DFT results

1. the reactant complex of the gas-phase reaction Si(CH3)3(N(CH3)2) + Si(OOH)(OSiH3)3 → Si(CH3)3(OOSi(OSiH3)3) + HN(CH3)2, singlet; second reactant: a molecular model of a hydroperoxide; surface modeled: silica: r2SCAN-D4//ωB97X-D3(BJ) (remark: not checked against measurements) enthalpy at 298 K relative to the separated reactants -57.9 kJ/mol
2. intermediate of the gas-phase oxygen transfer CoCp(CO) + N2O → CoOCp(CO) + N2, triplet, with both the old and the new bonds: PW6B95-D3(BJ)//ωB97X-D3(BJ) (remark: not checked against measurements) enthalpy at 298 K relative to the separated reactants 55.1 kJ/mol
3. reactant complex of the gas-phase reaction CoCp(CO) + SiH3OH → CoH(OSiH3)Cp(CO), triplet; second reactant: a molecular model of a lone silanol, in its smallest model; surface modeled: silica: ωB97M-V//ωB97X-D3(BJ) (remark: not checked against measurements) enthalpy at 298 K relative to the separated reactants -30.2 kJ/mol
4. reactant complex of the gas-phase reaction MoCp2 + HOSiH2OSiH2OH → MoH(OSiH2OSiH2OH)Cp2, triplet; second reactant: a molecular model of a pair of neighbouring silanols; surface modeled: silica: PBE0-D3(BJ)//ωB97X-D3(BJ) (remark: not checked against measurements) enthalpy at 298 K relative to the separated reactants -50.6 kJ/mol
5. an intermediate of the gas-phase silylation PtCl2(CO)2 + Si2H6 → Pt(SiH3)Cl(CO)2 + SiH3Cl, singlet, whose only reacting bonds are the old Pt-Cl and the new Pt-Si: PW6B95-D3(BJ)//ωB97X-D3(BJ) (remark: not checked against measurements) enthalpy at 298 K relative to the separated reactants -19.3 kJ/mol
6. pre-reaction complex of the gas-phase ligand exchange ScCl3 + SiH2Cl2 → ScHCl2 + SiHCl3, singlet: ωB97M-V//ωB97X-D3(BJ) (remark: not checked against measurements) enthalpy at 298 K relative to the separated reactants -66.2 kJ/mol
7. pre-reaction complex of the gas-phase ligand exchange BCl3 + SiH3N(CH3)2 → BCl2N(CH3)2 + SiH3Cl, singlet: ωB97M-V//ωB97X-D3(BJ) (remark: not checked against measurements) enthalpy at 298 K relative to the separated reactants -106.3 kJ/mol
8. pre-reactive complex in the gas-phase reaction of WCl5 with SiF(OSiH3)3 to give WCl4F and SiCl(OSiH3)3, doublet; second reactant: a molecular model of a fluoride; surface modeled: silica: PBE0-D3(BJ)//ωB97X-D3(BJ) (remark: not checked against measurements; strong spin-orbit coupling is left out) enthalpy at 298 K relative to the separated reactants -37.8 kJ/mol
9. intermediate of the gas-phase ligand exchange Ir(Me-amd)(CO)2 + BH3 → IrH(CO)2 + BH2N(C(CH3)(NCH3))(CH3), singlet, with both the old and the new bonds; Me-amd: N,N'-dimethylacetamidinate: ωB97M-V//ωB97X-D3(BJ) (remark: not checked against measurements) enthalpy at 298 K relative to the separated reactants -226.9 kJ/mol
10. pre-reaction complex of the gas-phase ligand exchange SiH2I2 + AlH3 → SiH3I + AlH2I, singlet: PBE0-D3(BJ)//ωB97X-D3(BJ) (remark: not checked against measurements) enthalpy at 298 K relative to the separated reactants -40.7 kJ/mol
11. pre-reactive complex for the oxidative addition reaction RhH(CO)3 + NH3 → RhH2(NH2)(CO)3 in the gas phase, singlet: ωB97M-V//ωB97X-D3(BJ) (remark: not checked against measurements) enthalpy at 298 K relative to the separated reactants -38.3 kJ/mol
12. pre-reaction complex of the gas-phase ligand exchange MoOF4 + Al(CH3)3 → MoO(CH3)F3 + Al(CH3)2F, singlet: r2SCAN-D4//ωB97X-D3(BJ) (remark: not checked against measurements) enthalpy at 298 K relative to the separated reactants -26.2 kJ/mol